Calculated properties

Calculations on rhombohedral diindium triselenide in R-3, rhombohedral with r2SCAN+rVV10 yield an electron density of states mass of 0.065 m_e, an effective density of conduction states at 300 K of 4.1e+17 per cm³, a distance to the next conduction band of 2.24 eV, a hole mass of 0.69 m_e, a hole density of states mass of 3.5 m_e and an effective density of valence states at 300 K of 1.7e+20 per cm³. Calculations on CsZn2TlSb2 in P-3m1 with r2SCAN+rVV10 yield an electron density of states mass of 0.58 m_e, an effective density of conduction states at 300 K of 1.1e+19 per cm³, a distance to the next conduction band of 0.77 eV, a hole mass of 0.39 m_e, a hole density of states mass of 0.70 m_e and an effective density of valence states at 300 K of 1.5e+19 per cm³. Calculations on trigonal Cs3RbAg2F9 in P-3m1, trigonal with DFT (r2SCAN) yield an electron density of states mass of 9.5 m_e, an effective density of conduction states at 300 K of 7.4e+20 per cm³, a distance to the next conduction band of its spin of 0.00 eV, a hole mass of 4.1 m_e, a hole density of states mass of 5.5 m_e and an effective density of valence states at 300 K of 3.3e+20 per cm³. Calculations on rhombohedral Na8CmSi6O18 in R-3m, rhombohedral with DFT (r2SCAN) yield an electron density of states mass of 1.9 m_e, an effective density of conduction states at 300 K of 6.5e+19 per cm³, a distance to the next conduction band of its spin of 4.81 eV, a distance to the conduction bottom of the other spin of 3.08 eV, a hole mass of 6.7 m_e and a hole density of states mass of 6.3 m_e. Calculations on cubic NaHg2UCl6 in Fm-3m, cubic with r2SCAN+U yield an electron density of states mass of 7.2 m_e, an effective density of conduction states at 300 K of 4.8e+20 per cm³, a distance to the next conduction band of its spin of 0.00 eV, a distance to the conduction bottom of the other spin of 0.58 eV, a hole mass of 2.5 m_e and a hole density of states mass of 7.2 m_e. With DFT (r2SCAN), we obtain for Na2Sn(C2O4)2 in C2/c an electron density of states mass of 8.1 m_e, an effective density of conduction states at 300 K of 5.7e+20 per cm³, a distance to the next conduction band of 0.00 eV, a hole mass of 4.3 m_e, a hole density of states mass of 9.1 m_e and an effective density of valence states at 300 K of 6.9e+20 per cm³. With r2SCAN+U+rVV10, we obtain for monoclinic Tl2FeCl4 in P2_1, monoclinic an electron density of states mass of 16 m_e, an effective density of conduction states at 300 K of 1.5e+21 per cm³, a distance to the next conduction band of its spin of 0.17 eV, a hole mass of 12 m_e, a hole density of states mass of 10 m_e and an effective density of valence states at 300 K of 8.2e+20 per cm³. Experimentally, PbTe (Fm-3m) has a hole mass of 0.14 m_e (halite, density-of-states). Calculations on rock-salt lead(II) telluride in Fm-3m, cubic with HSE06 with spin–orbit coupling yield an electron density of states mass of 0.15 m_e, an effective density of conduction states at 300 K of 1.4e+18 per cm³, a hole mass of 0.069 m_e, a hole density of states mass of 0.20 m_e and an effective density of valence states at 300 K of 2.3e+18 per cm³. Calculations on monoclinic PrMo2SbO9 in C2/c, monoclinic with DFT (r2SCAN) yield an electron density of states mass of 3.8 m_e, an effective density of conduction states at 300 K of 1.9e+20 per cm³, a distance to the next conduction band of 0.00 eV, a hole mass of 12 m_e, a hole density of states mass of 7.1 m_e and an effective density of valence states at 300 K of 4.8e+20 per cm³. Calculations on Zr(BH4)4 in P-43m with r2SCAN+rVV10 yield an electron density of states mass of 3.7 m_e, an effective density of conduction states at 300 K of 1.8e+20 per cm³, a distance to the next conduction band of 0.00 eV, a hole mass of 1.7 m_e, a hole density of states mass of 3.4 m_e and an effective density of valence states at 300 K of 1.6e+20 per cm³. Calculations on triclinic C16H32N4O8S2 in P-1, triclinic with r2SCAN+rVV10 yield an electron density of states mass of 15 m_e, an effective density of conduction states at 300 K of 1.5e+21 per cm³, a distance to the next conduction band of 0.90 eV, a hole mass of 39 m_e, a hole density of states mass of 18 m_e and an effective density of valence states at 300 K of 1.9e+21 per cm³. With DFT (r2SCAN), we obtain for monoclinic RbKCO3 in C2/c, monoclinic an electron density of states mass of 0.55 m_e, an effective density of conduction states at 300 K of 1e+19 per cm³, a distance to the next conduction band of 1.38 eV, a hole mass of 7.1 m_e, a hole density of states mass of 9.6 m_e and an effective density of valence states at 300 K of 7.5e+20 per cm³. With r2SCAN+rVV10, we obtain for monoclinic Rb3SmBi2Te6 in C2/m, monoclinic an electron density of states mass of 0.82 m_e, an effective density of conduction states at 300 K of 1.9e+19 per cm³, a distance to the next conduction band of 0.36 eV, a hole mass of 1.2 m_e, a hole density of states mass of 6.1 m_e and an effective density of valence states at 300 K of 3.8e+20 per cm³. Calculations on rhombohedral ZnReF6 in R-3, rhombohedral with DFT (r2SCAN) yield an electron density of states mass of 9.1 m_e, an effective density of conduction states at 300 K of 6.8e+20 per cm³, a distance to the next conduction band of its spin of 0.03 eV, a hole mass of 32 m_e, a hole density of states mass of 20 m_e and an effective density of valence states at 300 K of 2.2e+21 per cm³. Calculations on monoclinic Tl3Y2BiSe6 in C2/m, monoclinic with r2SCAN+rVV10 yield an electron density of states mass of 0.34 m_e, an effective density of conduction states at 300 K of 5e+18 per cm³, a distance to the next conduction band of 0.74 eV, a hole mass of 0.37 m_e, a hole density of states mass of 0.38 m_e and an effective density of valence states at 300 K of 6e+18 per cm³. With DFT (r2SCAN), we obtain for orthorhombic NaCa2ReN4 in Pmn2_1, orthorhombic an electron density of states mass of 6.0 m_e, an effective density of conduction states at 300 K of 3.6e+20 per cm³, a distance to the next conduction band of 0.00 eV, a hole mass of 5.6 m_e, a hole density of states mass of 11 m_e and an effective density of valence states at 300 K of 9.3e+20 per cm³.